Computed values

1. ErFe3(BO3)4(10-11) slab (R32): r2SCAN+U adsorption energy E_ads of CO on a surface metal or metalloid cation -0.59 eV
2. brownmillerite Sr2In2O5(010) slab (Ima2): r2SCAN meta-GGA adsorption energy E_ads of CO on a surface metal or metalloid cation -0.34 eV
3. Rb2Pd(BrO3)6(10-11) slab (R-3), on: cation: r2SCAN meta-GGA adsorption energy E_ads of CO on a surface metal or metalloid cation -0.16 eV, adsorption energy E_ads of H2O on a surface metal or metalloid cation -0.56 eV, adsorption energy difference (CO minus H2O) at a metal or metalloid cation site 0.40 eV
4. Sc3RhO6 (Ia-3), (111) surface, on: cation: r2SCAN meta-GGA adsorption energy E_ads of CO on a surface metal or metalloid cation -2.06 eV
5. Ca2VO3(10-12) slab (P-3m1), on: cation, u: V 3: r2SCAN+U with 3 eV on V adsorption energy E_ads of CO on a surface metal or metalloid cation -0.77 eV